DFT results

Task: estimate the r2SCAN+rVV10 result for C$_{18}$H$_{19}$NO in P$\bar{1}$, #2.
Answer: energy offset between the first and second valence bands 0.01 eV

Q: What does r2SCAN+rVV10 give for BeIn$_{2}$Cl$_{4}$ in I$\bar{4}$2m, #121?
A: The energy offset between the first and second valence bands is 1.35 eV.

Task: estimate the DFT-r2SCAN result for CaPbZn$_{2}$F$_{8}$ in I$\bar{4}$, #82.
Answer: energy offset between the first and second valence bands 1.08 eV

Q: What does DFT-r2SCAN give for RbHo(SeO$_{4}$)$_{2}$ in P$\bar{3}$, #147?
A: The energy offset between the first and second valence bands is 0.00 eV.

Task: estimate the DFT-r2SCAN result for NaCaAlH$_{6}$ in F$\bar{4}$3m, #216.
Answer: energy offset between the first and second valence bands 2.77 eV

Task: estimate the r2SCAN+rVV10 result for BaCd$_{2}$P$_{2}$ in P$\bar{3}$m1, #164.
Answer: energy offset between the first and second valence bands 0.00 eV

Task: estimate the DFT-r2SCAN result for Cs4B9S9 in P-1.
Answer: energy offset between the first and second valence bands 0.00 eV

Q: What does r2SCAN+rVV10 give for KZnAsSe$_{3}$ in P2$_{1}$/m, #11?
A: The energy offset between the first and second valence bands is 0.15 eV.